Calculated properties

DFT (PBEsol) gives the band of the antisymmetric deformation of CH3 bonded to N (12 modes per cell) at the reacting site after the step O-H* + Mo(NMe2)4 → O-Mo(NMe2)3* + HNMe2 on α-cristobalite SiO2(101) surface with 4.9 single silanol groups per nm² (simulation cell of 1.6 nm²) (remark: such values missed their lab check in r2SCAN+rVV10; the product may have lower forms) an intensity-weighted mean harmonic frequency of 1409 cm-1. rev-vdW-DF2 predicts that the band of the Mo-O stretch of O bonded to Hf and Mo (mixed with the wag of NH2 bonded to two Hf; one mode per cell) at the reacting site after the step N-H* + MoO2Cl2 → N-MoO2Cl* + HCl on amine-functionalized monoclinic HfO2(001) (3.8 bridging NH2 per nm², 3.8 bridging OH per nm²) (simulation cell of 1.1 nm²) (remark: the product may have lower forms) has an average length of the stretching bonds of 1.805 Å.